Simulation summary

PBE+D3(BJ) predicts that hexagonal Al2B2N2AsP (space group P-6m2, no. 187) (remark: without LO-TO splitting) has a highest zone-center phonon of 1011 cm-1. MACE-MPA-0+D3(BJ) (machine-learned potential) predicts that 1T-stannic selenide (space group P-3m1, no. 164) (uniaxial strain ∥ [11-20]: +1.5%, transverse dimensions constant) (remark: without LO-TO splitting) has a highest zone-center phonon of 210 cm-1.